Calculated properties

Task: estimate the HSE06 hybrid DFT result for I on the As site in Al₂SbAs (P-4m2, #115) (atomically ordered alloy).
Answer: nearest-neighbour distance dNN of I (neighbour: Al), charge +2 2.90 Å and magnitude of the I displacement from its lattice site for defect charge +2 0.00 Å